Computed values

1. MoCl5 on the 2×1 reconstructed Si(100) surface terminated by one F per dimer atom, intact molecule, surface coverage 0.85 nm^-2: r²SCAN+rVV10 (remark: not checked against measurements; at best metastable, as a reacted form is lower in r2SCAN+rVV10) ΔE_ads (negative means binding) -0.69 eV
2. CH3 on Cp-precovered Ru(10-15) (1.8 Cp/nm²), simulation cell of 1.69 nm² in the surface plane: RPBE//rev-vdW-DF2 (remark: the same calculation in rev-vdW-DF2 missed its lab check on clean surfaces) binding energy to the surface (negative if bound) -2.00 eV
3. MoO2(acac)2 adsorbed on Mo(110) precovered with 1.1 acac per nm², 1.75 nm² cell, acac: acetylacetonate: optB88-vdW//rev-vdW-DF2 (remark: the same calculation in rev-vdW-DF2 missed its lab check on clean surfaces; the program warned about an electronic state; the search may have missed a lower arrangement of the layer) binding energy to the surface (negative if bound) -6.22 eV
4. N2H4 on Ir(111) with 2.5 Me-amd nm⁻² preadsorbed, 1.61 nm² cell, Me-amd: N,N'-dimethylacetamidinate: optB88-vdW//rev-vdW-DF2 (remark: the same calculation in rev-vdW-DF2 missed its lab check on clean surfaces) binding energy to the surface (negative if bound) -1.31 eV
5. CF4 adsorbed on Ge(100)-(2×1), with one Cl on each dimer atom, coverage 0.78 per nm², intact: HSE06-D3//r²SCAN+rVV10 (remark: not checked against measurements) ΔE_ads (negative means binding) -0.10 eV
6. CH3CHCH2 adsorbed on the Rh (100) facet: r²SCAN+rVV10//rev-vdW-DF2 (remark: the same calculation in rev-vdW-DF2 missed its lab check) binding energy to the surface (negative if bound) -1.71 eV, formation energy referenced to gas-phase CH4 and H2 1.46 eV
7. CO adsorbed on Si-terminated PtSi(011) (axes b < a < c) precovered with 5.1 Cl per nm², simulation cell of 1.58 nm² in the surface plane: RPBE//rev-vdW-DF2 (remark: the same calculation in rev-vdW-DF2 missed its lab check on clean surfaces) binding energy to the surface (negative if bound) 0.09 eV, ΔE_ads relative to the clean surface (positive = weaker adsorption) 0.43 eV
8. SiH3Cl adsorbed on the Si-terminated (110) face of Mo3Si after preadsorption of 3.0 CO species per nm², simulation cell of 1.35 nm² in the surface plane: RPBE//rev-vdW-DF2 (remark: the same calculation in rev-vdW-DF2 missed its lab check on clean surfaces) binding energy to the surface (negative if bound) -0.78 eV, ΔE_ads relative to the clean surface (positive = weaker adsorption) 0.11 eV
9. Hf/N-terminated HfN(100) with adsorbed NO: r²SCAN+rVV10//rev-vdW-DF2 (remark: the same calculation in rev-vdW-DF2 missed its lab check) binding energy to the surface (negative if bound) -3.33 eV, formation energy (gas-phase references: NH3, H2O, H2) 1.13 eV
10. NbBr5 adsorbed on Si-terminated NbSi2(10-12) precovered with 5.2 I per nm², 1.53 nm² cell: optB88-vdW//rev-vdW-DF2 (remark: the same calculation in rev-vdW-DF2 missed its lab check on clean surfaces; an adsorbed state may be short-lived) binding energy to the surface (negative if bound) -1.07 eV
11. Si(CH3)3(N(C(CH3)(NCH3))(CH3)) adsorbed on Ni(111): rev-vdW-DF2 (remark: this method missed its lab check) binding energy to the surface (negative if bound) -1.49 eV, ΔEf [CH4(g)/NH3(g)/SiH4(g)/H2(g) reference] 3.46 eV
12. Ta(CH3)3Cl2 adsorbed on the Al-terminated Al3Ta(110) surface pre-covered by 17.9 Ta nm⁻², simulation cell of 1.4 nm² in the surface plane: RPBE//rev-vdW-DF2 (remark: the same calculation in rev-vdW-DF2 missed its lab check on clean surfaces; it may split as it lands) binding energy to the surface (negative if bound) -3.49 eV
13. GaN(0001) with three Cl for every four top Ga atoms and adsorbed O2, intact molecule, surface coverage 0.95 nm^-2: r²SCAN+rVV10 (remark: not checked against measurements; the slab has an unscreened polarization field) ΔE_ads (negative means binding) -0.11 eV
14. W(NtBu)2(NMe2)2 adsorbed on fluorinated rutile TiO2(110), with 5.2 terminal F and 5.2 bridging F per nm², coverage 0.65 per nm², intact: r²SCAN+rVV10 (remark: not checked against measurements; the gap nearly closes, so it's sensitive to the cell and method; depends on the slab's thickness; the surface is metastable, as it has a lower form) ΔE_ads (negative means binding) -1.49 eV
15. Al/Ru-terminated RuAl(110) with adsorbed CH3CHO: rev-vdW-DF2 (remark: this method missed its lab check) binding energy to the surface (negative if bound) -1.54 eV, formation energy (gas-phase references: CH4, H2O, H2) 1.00 eV
16. CH3 adsorbed on CsCl-type RuSi(110), Ru/Si termination, Si precoverage 14.4 nm⁻², simulation cell of 0.97 nm² in the surface plane: RPBE//rev-vdW-DF2 (remark: the same calculation in rev-vdW-DF2 missed its lab check on clean surfaces; the surface itself rearranges; the layer rearranges into a higher form than its reference, and a lower one may exist) binding energy to the surface (negative if bound) -2.20 eV, ΔE_ads relative to the clean surface (positive = weaker adsorption) -0.86 eV